Simulation summary

Crystal	Symmetry	Method	Formation enthalpy [eV/atom]
Pb3Si2GeC6	P31m	GGA-PBE	0.90